Formula & Space group & Theory & Remark & Magnetic moment [μB per atom] \\
\hline
NbAsO3 & P21 & r²SCAN+rVV10 & - & 0.00 \\
NbV$_3$Pd$_8$ & Pmmm & DFT-r2SCAN & - & 0.00 \\
NbBi$_2$Sb & Pccm & r²SCAN+rVV10 & - & 0.00 \\
BaZn$_2$S$_3$ & Cc & DFT-r2SCAN & - & 0.00 \\
LaAgFe$_2$O$_6$ & R32 & DFT-r2SCAN & - & 0.79 \\
La2HfO4 & C2/m & DFT-r2SCAN & - & 0.00 \\
1T-moly disulfide & P$\bar{3}$m1 & r²SCAN+rVV10 & - & 0.00 \\
CoPtGa$_2$O$_6$ & Pnnm & DFT-HSE06 & the magnetic order is undecided & 0.00 \\
Fe$_2$Co$_2$B & Pmmn & DFT-r2SCAN & the magnetic order is undecided & 1.48 \\
LiFeSeS & I2$_1$2$_1$2$_1$ & r²SCAN+rVV10 & - & 0.00 \\
Mg$_3$MoN$_4$ & P2/c & DFT-r2SCAN & - & 0.00 \\
Pd$_6$Sn$_2$Ge & P$\bar{6}$2m & DFT-r2SCAN & - & 0.00 \\
lithium aluminium chloride & I$\bar{4}$ & DFT-r2SCAN & - & 0.00 \\
Cr$_2$SnTe$_5$ & P3 & r²SCAN+rVV10 & the magnetic order is undecided & 0.69 \\
TaMn$_2$SiC$_2$ & P6$_3$/mmc & DFT-r2SCAN & the magnetic order is undecided & 0.00 \\
Mn$_2$GeSe$_5$ & P$\bar{1}$ & HSE06+D3 & the magnetic order is undecided & 0.00 \\
CoInF7 & Cm & r²SCAN+U+rVV10 & - & 0.00 \\
FePd$_3$GaAl$_3$ & R3m & DFT-r2SCAN & - & 0.00 \\
HfMoO$_5$ & P2$_1$/c & r²SCAN+rVV10 & - & 0.00 \\
Fe$_5$OsAl$_2$ & Immm & DFT-r2SCAN & - & 1.60 \\
CoGa$_2$ & P4/mmm & DFT-r2SCAN & - & 0.02 \\
Ba$_3$RuP$_3$ & C2/m & DFT-r2SCAN & the magnetic order is undecided & 0.03 \\
Ir$_2$Au$_3$ & I4/mmm & DFT-r2SCAN & - & 0.00 \\
BaAu$_2$SiS$_4$ & P422 & DFT-r2SCAN & - & 0.00 \\
Ni2CuC2 & P-3m1 & DFT-r2SCAN & the magnetic order is undecided & 0.00 \\
Sr$_4$HfTiO$_8$ & Cmmm & DFT-r2SCAN & - & 0.00 \\
FePb2Sb & P21/m & r²SCAN+rVV10 & - & 0.00 \\
MgV$_3$N$_4$ & P6$_3$/mmc & DFT-r2SCAN & the magnetic order is undecided & 0.04 \\
Mn4BiAs2 & R-3m & DFT-r2SCAN & - & 0.00 \\
SrCa(CO$_3$)$_2$ & R$\bar{3}$ & DFT-r2SCAN & - & 0.00 \\
TaMoFe$_4$Al$_2$ & P4/mmm & DFT-r2SCAN & - & 0.00 \\
Y$_3$Fe$_2$Si$_3$ & Cmcm & DFT-r2SCAN & - & 0.00 \\